First-principles data

When S diffusion along the coincidence interface of Rh(111) with N-terminated wurtzite AlN(000-1) (domain-matched at 4:3 surface unit cells, 30° twist, AlN carrying strains of -0.1% and -0.1%) is calculated with PBEsol (remark: the same calculation in r2SCAN missed its lab check; an idealized interface), the relative stability of substitutional S (energy above the lowest-energy S state there) is 0.00 eV.